DFT results

indium gallium oxide (amorphous, 1 In per 1 Ga), Ga atom (bonded to 4 O; 3.76 Å from the defect) at interstitial H (charge +1; as a hydroxyl; nearest metals Ga at 2.4 Å, In at 2.7 Å, In at 2.8 Å, Ga at 3.1 Å and Ga at 3.3 Å); r2SCAN meta-GGA (remark: such values missed their lab check; a learned potential made the glass); ⁷¹Ga NMR quadrupolar coupling parameter C_Q 8.1 MHz; quadrupole asymmetry parameter η 0.44
Mo(110) (clean surface), reaction Ru(tmm)(CO)3 → Ru(tmm)(CO)2* + CO* (Ru(tmm)(CO)3 = tricarbonyl(trimethylenemethane)ruthenium) at a full inhibitor layer of pyridine (bound by pyridine → C5H4N* + ½ H2; 4.6 per nm²), 1.54 nm² cell, gas at 10 Pa; transition-state theory on optB88-vdW//r²SCAN+rVV10 (remark: not checked against measurements; from a constrained structure, not a true saddle; with estimated vibrations); base-10 logarithm of the unimolecular rate constant from the adsorbed state in s⁻¹ at 250 °C -17.4